Simulation summary

MnNi2Zn [P4/mmm], neutral Ni vacancy, 32-atom cell
functional: PBEsol
remark: doubtful: it relaxed to a cell whose proportions differ from the given one's by over 8%
electronic density of states near the Fermi level (within about 0.4 eV): 0.516 states/eV per atom
spin polarisation near the Fermi level: -15.85 %
total magnetic moment per cell: 36.52 Bohr magnetons
maximum spin magnetic moment on a single atom: 3.526 Bohr magnetons

Ge4 Ir1 [P3<sub>1</sub>21], iron replacing iridium (Fe<sub>Ir</sub>), 1 in 6
functional: r2SCAN
electronic density of states near the Fermi level (within about 0.4 eV): 0.233 states/eV per atom

Ga1 P1 Pd5 [P4/mmm], aluminum replacing gallium (Al<sub>Ga</sub>), 1 in 4
functional: r2SCAN+D3(BJ)+SOC
electronic density of states near the Fermi level (within about 0.4 eV): 0.176 states/eV per atom

In1 Ni2 Pd1 Sb1 [P3m1], neutral indium vacancy defect (Vac<sub>In</sub>), 30-atom cell
functional: optB86b-vdW
electronic density of states near the Fermi level (within about 0.4 eV): 0.599 states/eV per atom

Se3 Te3 Ti1 Zr2 [Cm], bromine replacing selenium (Br<sub>Se</sub>) (next to 3 Zr), 1 in 9
functional: r2SCAN+D3(BJ)
electronic density of states near the Fermi level (within about 0.4 eV): 0.376 states/eV per atom

TiCu2Sb [P4/mmm], neutral Ti vacancy, 32-atom cell
functional: HSE06
electronic density of states near the Fermi level (within about 0.4 eV): 0.359 states/eV per atom

Al1 In1 La1 [P31m], neutral indium vacancy defect (Vac<sub>In</sub>), 27-atom cell
functional: r2SCAN
electronic density of states near the Fermi level (within about 0.4 eV): 0.594 states/eV per atom

Hf2 In1 Te4 [P2/m], titanium replacing hafnium (Ti<sub>Hf</sub>) (site 1 of 2), 1 in 8
functional: HSE06
electronic density of states near the Fermi level (within about 0.4 eV): 0.367 states/eV per atom

Co2 Ni3 Pt2 [R-3m], iron replacing nickel (Fe<sub>Ni</sub>) (next to 6 Co and 6 Ni), 8.33% Fe
functional: r2SCAN
electronic density of states near the Fermi level (within about 0.4 eV): 0.945 states/eV per atom
spin polarisation near the Fermi level: -69.59 %
total magnetic moment per cell: 28.25 Bohr magnetons
maximum spin magnetic moment on a single atom: 3.091 Bohr magnetons

Sc2FeAu [P4/mmm], neutral Sc vacancy, 32-atom cell
functional: r2SCAN
electronic density of states near the Fermi level (within about 0.4 eV): 0.511 states/eV per atom

Nb1 Ni1 Si2 [P4/nmm], neutral silicon vacancy defect (Vac<sub>Si</sub>) (4-fold site), 32-atom cell
functional: HSE06
electronic density of states near the Fermi level (within about 0.4 eV): 0.335 states/eV per atom
spin polarisation near the Fermi level: -7.03 %
total magnetic moment per cell: 4.019 Bohr magnetons
maximum spin magnetic moment on a single atom: 0.530 Bohr magnetons

paramontroseite VO<sub>2</sub>, bismuth replacing vanadium (Bi<sub>V</sub>), 1 in 8
functional: r2SCAN+rVV10
electronic density of states near the Fermi level (within about 0.4 eV): 0.336 states/eV per atom
spin polarisation near the Fermi level: 96.18 %
total magnetic moment per cell: 6 Bohr magnetons
maximum spin magnetic moment on a single atom: 0.977 Bohr magnetons

Ag2 Pd5 Te1 [I4mm], neutral silver on the palladium site (Ag<sub>Pd</sub>) (12-fold site), 32-atom cell
functional: r2SCAN
electronic density of states near the Fermi level (within about 0.4 eV): 0.413 states/eV per atom

Fe8 Mo3 W1 [P3m1]
functional: r2SCAN
electronic density of states near the Fermi level (within about 0.4 eV): 0.787 states/eV per atom
spin polarisation near the Fermi level: -6.45 %
maximum spin magnetic moment on a single atom: 2.737 Bohr magnetons

Co1 Cu1 Pt1 Ti1 [Pmmm]
functional: r2SCAN+SOC
electronic density of states near the Fermi level (within about 0.4 eV): 0.397 states/eV per atom

Ga2B5P6Sb [R3m]
functional: PBEsol
electronic density of states near the Fermi level (within about 0.4 eV): 0.071 states/eV per atom

Pd1 Pu1 Zn1 [Imma]
functional: LDA
electronic density of states near the Fermi level (within about 0.4 eV): 2.087 states/eV per atom
spin polarisation near the Fermi level: 65.19 %
maximum spin magnetic moment on a single atom: 5.235 Bohr magnetons

TiHf2TaSe8 [P2/m]
functional: vdW-DF2
electronic density of states near the Fermi level (within about 0.4 eV): 0.423 states/eV per atom

Al4 Fe1 Mn3 [P4/mmm], zinc replacing iron (Zn<sub>Fe</sub>), 1 in 4
functional: r2SCAN
remark: doubtful: the cell isn't fully relaxed
electronic density of states near the Fermi level (within about 0.4 eV): 0.530 states/eV per atom
spin polarisation near the Fermi level: -37.26 %
total magnetic moment per cell: 37.12 Bohr magnetons
maximum spin magnetic moment on a single atom: 2.906 Bohr magnetons

Cl6 I1 Se6 W1 [P-1]
functional: HSE06+D3(BJ)
remark: doubtful: the run may have ended in a false, metastable or unconverged electronic or spin state
electronic density of states near the Fermi level (within about 0.4 eV): 0.292 states/eV per atom

Ga1 In8 Pt3 [Pm-3m]
functional: LDA
electronic density of states near the Fermi level (within about 0.4 eV): 0.344 states/eV per atom

Al3 Rh2 [P-3m1], neutral aluminum vacancy defect (Vac<sub>Al</sub>) (6-fold site), 30-atom cell
functional: HSE06
electronic density of states near the Fermi level (within about 0.4 eV): 0.418 states/eV per atom

Sc4Bi4TeSe3 [I4mm]
functional: PBEsol
electronic density of states near the Fermi level (within about 0.4 eV): 0.312 states/eV per atom

FeNi5 [Amm2], neutral Ni vacancy (site 1 of 5), 36-atom cell
functional: r2SCAN
electronic density of states near the Fermi level (within about 0.4 eV): 0.970 states/eV per atom
spin polarisation near the Fermi level: -69.50 %
total magnetic moment per cell: 37.95 Bohr magnetons
maximum spin magnetic moment on a single atom: 3.080 Bohr magnetons